DFT results

Within r2SCAN, the (100) surface plane of SrYMgTaO6 (No. 4) is found to have an IP of 5.73 eV. The (100) surface plane of AgAu2TaTe4 (No. 112) was studied in r2SCAN+rVV10, where its IP equals 4.40 eV. Within r2SCAN+U, the (10-11) surface plane of CoAl3O6 (No. 167) (nonmagnetic calculation) is found to have an IP of 6.41 eV. Within r2SCAN+rVV10, the (10-1) surface plane of CaP2O6N2H6 (No. 14) is found to have an IP of 5.89 eV. Within r2SCAN+rVV10, the (110) surface plane of Li2H4TeO6 (No. 12) is found to have an IP of 7.17 eV. Within r2SCAN, the (001) surface plane of thorium diphosphate (No. 4) is found to have an IP of 7.89 eV. Within r2SCAN, the (21-34) surface plane of Sr3MoO6 (No. 148) is found to have an IP of 4.02 eV. Within r2SCAN+U+rVV10, the (201) surface of α-CoV2O6 (C2/m) is found to have an IP of 8.00 eV. The (011) surface plane of K3HgInTeS3 (No. 14) was studied in r2SCAN, where its IP equals 4.05 eV. The (201) surface plane of Cs2TiTe3 (No. 63) was studied in r2SCAN+rVV10, where its IP equals 4.33 eV. The (0001) surface plane of barium orthoarsenate (No. 166) was studied in r2SCAN, where its IP equals 4.88 eV. The (001) surface of NaMgSb (P4/nmm) was studied in r2SCAN+rVV10, where its IP equals 3.26 eV. Within r2SCAN, the (001) surface plane of tetragonal yttrium digermanate is found to have an IP of 5.95 eV. Within r2SCAN+rVV10, the (10-10) surface of La3WO6Cl3 (P63/m) is found to have an IP of 6.80 eV. The (0001) surface plane of indium(II) selenide (No. 164) was studied in r2SCAN+rVV10, where its IP equals 5.85 eV. The (010) surface plane of Cs2HfO3 (No. 64) was studied in r2SCAN+rVV10, where its IP equals 3.79 eV. The (112) surface of YCuF4 (I41/a) was studied in r2SCAN, where its IP equals 4.23 eV. Within r2SCAN, the (10-1) surface of Sr2Cu2ZrSe5 (C2/m) is found to have an IP of 4.84 eV. The (100) surface of Cu2HgGeTe2Se2 (C2) was studied in r2SCAN+rVV10, where its IP equals 4.86 eV. The (010) surface plane of Al2AsP (No. 26) was studied in r2SCAN, where its IP equals 5.59 eV. Within r2SCAN+rVV10, the (01-18) surface plane of Mg3ZnO4 (No. 166) is found to have an IP of 5.15 eV. The (20-1) surface plane of MgBe2(PO4)2 (No. 14) was studied in r2SCAN, where its IP equals 7.69 eV. Within r2SCAN+rVV10, the (110) surface plane of chalcopyrite beryllium silicon nitride is found to have an IP of 6.40 eV. The (001) surface of ZnGa5ZrN7 (P21) was studied in r2SCAN, where its IP equals 5.70 eV. Within r2SCAN, the (110) surface of BeGeAs2 (I-42d) is found to have an IP of 5.26 eV. Within r2SCAN, the (100) surface of cubic PbTiO3 (Pm-3m) is found to have an IP of 5.61 eV. Experimentally, PbTiO3 (P4mm) has an ionisation energy of 6.9 eV (valence band maximum relative to vacuum). Within r2SCAN, the (001) surface of Ba2SrLa2Al2O9 (I4/mmm) is found to have an IP of 2.44 eV. Within r2SCAN, the (110) surface plane of HfGe2N4 (No. 91) is found to have an IP of 4.85 eV. The (010) surface of Sr3FeGaO6 (Cmcm) was studied in r2SCAN+U, where its IP equals 4.24 eV. The (010) surface of CaTaSbO6 (Pna21) was studied in r2SCAN, where its IP equals 6.86 eV. The (010) surface of SiSe (Cmc21) was studied in r2SCAN+rVV10, where its IP equals 5.21 eV. The (10-2) surface plane of BiBeO(PO4) (No. 14) was studied in r2SCAN, where its IP equals 6.47 eV.